First-principles data

RhPd2Cu5 (100) surface (No. 139), 3.8 Å thick film | LDA | density of states within about 0.2 eV of the Fermi energy 0.783 states/eV per atom
Sc2Ni2Si (No. 71) | PBEsol | density of states within about 0.4 eV of the Fermi energy 0.750 states/eV per atom